* As2LaTi (P21/m): r2SCAN+rVV10 density 5.73 g/cm³, energy above competing phases 282 meV/atom, cohesive energy 4.99 eV/atom, states at Fermi level 0.41 per eV per atom
* Ca4O2Si (I4/mmm): r²SCAN density 2.64 g/cm³, energy above competing phases 131 meV/atom, cohesive energy 4.63 eV/atom
* BiMg3 (I4/mmm), non-spin-polarized: r2SCAN+rVV10 volume 23.9 Å³/atom
* GeN3PSr (Pna21): r²SCAN formation energy -0.78 eV/atom
* HfSe4Te (Cmc21): r2SCAN+rVV10 net magnetic moment 0.00 μB/atom
* rocksalt magnesium selenide (Fm-3m): r²SCAN net magnetic moment 0.00 μB/atom
* In3Ni2Rh (Cmmm): r²SCAN net magnetic moment 0.00 μB/atom
* F4InTi (P21/c): r2SCAN+U formation energy -3.02 eV/atom
* BiC (P21/c): r2SCAN+rVV10 volume 21.9 Å³/atom
* Cu4Mn2NiPd (P4/mmm): r²SCAN largest atomic moment 3.90 μB, magnetisation 0.00 T, size of the spin polarisation at Fermi level 0.00 %, lead of parallel spins over the best other order -73 meV per magnetic atom
* B2N2Se (P1): r²SCAN net magnetic moment 0.00 μB/atom
* F7N3Ni2O3 (P1): r2SCAN+rVV10 largest atomic moment 1.69 μB, magnetisation 0.00 T, lead of parallel spins over the best other order -89 meV per magnetic atom
* AlInNbSe5 (C2): r2SCAN+rVV10 volume 25.9 Å³/atom
* CaCuO3Y (P21/m): r²SCAN theoretical band gap 3.04 eV
* cesium strontium iodide (CsSrI3) (Pnma): r²SCAN shear modulus 8 GPa, Young's modulus 21 GPa
* HfLa2O5 (P21/c): r²SCAN shear modulus 72 GPa, Young's modulus 187 GPa
* La2O9Re3 (P-3c1), (01-12) facet: r²SCAN (remark: may be polar) surface energy 1.39 J/m2
* LiFeSiO4 (C2221): r²SCAN volume 12.2 Å³/atom
* AsF3 (Pna21): r2SCAN+rVV10 net magnetic moment 0.00 μB/atom
* O4RuTa (I41md): HSE06 theoretical least direct gap 1.72 eV
* Cu2Cd3O5 (P21/c): r2SCAN+U density 7.58 g/cm³, energy above competing phases 17 meV/atom, states at Fermi level 0.02 per eV per atom
* Al8CoFe4NiPd2 (P4/mmm): r2SCAN+rVV10 bulk modulus 154 GPa
* BCoNi2 (Pnma): PBEsol net magnetic moment 0.35 μB/atom
* CuHfVO5 (P-1): r²SCAN density 7.34 g/cm³, cohesive energy 6.22 eV/atom